First-principles data

Task: estimate the r2SCAN result for hexagonal perovskite rubidium nickel trichloride.
Answer: formation energy from the elements -1.58 eV/atom

Q: What does PBEsol give for the (010) surface of HfTiN2 (C2/m) (4.6 Å film)?
A: The average nearest-neighbor distance is 2.106 angstrom, the geometric slab thickness excluding atomic radii is 2.995 angstrom and the shortest interatomic contact is 2.050 angstrom.

Q: What does PBEsol give for the point defect Ga_Al in orthorhombic Al2Cu (Immm) (site fraction 1/18)?
A: The electronic DOS in a window of about ±0.4 eV centered on the Fermi energy is 0.344 states/eV per atom.

Task: estimate the PBE result for the monoclinic SrVN2 (010) surface (P21/c) (d_slab = 7.3 Å) (remark: doubtful: it includes the strain energy of another functional's geometry).
Answer: surface formation energy 1.37 J/m^2